Calculated properties

| Formula | System | Theory | Remark | Result |
|---|---|---|---|---|
| gas-phase reaction Mg(OMe)2 + H2O → Mg(OH)(OMe) + MeOH | - | ωB97M-V//PBE0-D3(BJ) | not checked against measurements | molar enthalpy of reaction, Δ_rH_m, at 298 K -0.9 kJ mol⁻¹; ΔG (298 K, 1 bar) -12 kJ mol⁻¹; ΔG (500 K, 1 bar) -21 kJ mol⁻¹; ΔG (700 K, 1 bar) -31 kJ mol⁻¹ |
| gas-phase ligand exchange Cu(dmap)2 + AlH3 → CuH(dmap) + AlH2(dmap) | dmap: 1-dimethylamino-2-propoxide | r²SCAN-D4//ωB97X-D3(BJ) | not checked against measurements | H(products) − H(reactants) at 298 K -92.1 kJ mol⁻¹ |
| gas-phase abstraction Ru(C6H6)(chd) + CH3 → Ru(cyclo[CH2CHCHCHCHCH])(C6H6) + CH4 | chd: 1,3-cyclohexadiene | r²SCAN-D4//ωB97X-D3(BJ) | the same calculation in ωB97M-V missed its lab check on transition metals' reaction enthalpies | H(products) − H(reactants) at 298 K -76.0 kJ mol⁻¹ |
| gas-phase reaction Te(SiMe3)2 + NH3 → Te(SiMe3)(NH2) + SiHMe3 | - | CCSD(T)//PBE0-D3(BJ) | not checked against measurements | molar enthalpy of reaction, Δ_rH_m, at 298 K 135.7 kJ mol⁻¹ |
| bimolecular gas-phase addition step SiH₂Cl₂ + MoOCl₄ → Mo(SiH₂ClO)Cl₅ | - | PBE0-D3(BJ)//ωB97X-D3(BJ) | not checked against measurements | H(products) − H(reactants) at 298 K 44.2 kJ mol⁻¹ |
| bimolecular gas-phase addition step SiH₄ + WOCl₄ → W(SiH₃)(OH)Cl₄ | - | PBE0-D3(BJ)//ωB97X-D3(BJ) | not checked against measurements; a species has a lower, rearranged form | H(products) − H(reactants) at 298 K 54.9 kJ mol⁻¹ |
| gas-phase silyl group transfer between SiH₂Cl₂ and SiH₄ producing SiH₃SiHCl₂ and H₂ | - | ωB97M-V//ωB97X-D3(BJ) | not checked against measurements | H(products) − H(reactants) at 298 K 18.4 kJ mol⁻¹; reaction Gibbs energy Δ_rG at 100 °C and 1 bar 21.8 kJ mol⁻¹; reaction Gibbs energy Δ_rG at 200 °C and 1 bar 22.4 kJ mol⁻¹; reaction Gibbs energy Δ_rG at 300 °C and 1 bar 22.6 kJ mol⁻¹; reaction Gibbs energy Δ_rG at 400 °C and 1 bar 22.5 kJ mol⁻¹ |
| gas-phase reaction MoO2Br2 + Si(OH)(CH3)(OSiH3)2 → MoO2(OSi(CH3)(OSiH3)2)Br + HBr | second reactant: a molecular model of a silanol beside a methyl; surface modeled: a low-k organosilicate | PBE0-D3(BJ)//ωB97X-D3(BJ) | not checked against measurements | H(products) − H(reactants) at 298 K 0.3 kJ mol⁻¹ |
| gas-phase oxidative addition IrCp + SiH2Cl2 → Ir(SiH2Cl)CpCl | - | CCSD(T)//ωB97X-D3(BJ) | the same calculation in ωB97M-V missed its lab check on transition metals' reaction enthalpies; strong spin-orbit coupling is left out | H(products) − H(reactants) at 298 K -329.8 kJ mol⁻¹ |
| gas-phase reaction MoOF4 + Si(NH2)(OSiH3)3 → MoO(NH2)F3 + SiF(OSiH3)3 | second reactant: a molecular model of an amino group on oxide; surface modeled: silicon oxynitride | CCSD(T)//ωB97X-D3(BJ) | not checked against measurements | H(products) − H(reactants) at 298 K -44.1 kJ mol⁻¹ |
| gas-phase reaction AlH(N(CH3)2)2 → AlH2(N(CH3)2) + CH3NCH2 | - | RPBE//PBE0-D3(BJ) | the same calculation in ωB97M-V missed its lab check | 298 K enthalpy of reaction 128.0 kJ mol⁻¹ |
| formation of Ta(SiBrCl₂)Br₄ from TaBr₅ and SiCl₂ via gas-phase insertion | - | PW6B95-D3(BJ)//ωB97X-D3(BJ) | the same calculation in ωB97M-V missed its lab check on transition metals' reaction enthalpies; the bond is only partly broken in the product | H(products) − H(reactants) at 298 K -128.0 kJ mol⁻¹ |